DFT results

| Formula | Space group | Functional | Onset of direct absorption at 1 per μm [eV] | Calculated onset above band gap [eV] | Onset of direct absorption at 10 per μm [eV] | Direct absorption at 589 nm [per μm] | Efficiency of an ideal solar cell 0.5 μm thick by direct absorption [%] |
|---|---|---|---|---|---|---|---|
| Ra<sub>2</sub>NpCmO<sub>6</sub> | C2/m | r2SCAN shifted to the HSE06 gap | 3.21 | 0.16 | 4.50 | 0.00 | 1.8 |
| MgNiO<sub>7</sub>P<sub>2</sub> | P2<sub>1</sub>/c | r2SCAN+U shifted to the HSE06 gap | 5.83 | 0.07 | 6.56 | 0.00 | 0.0 |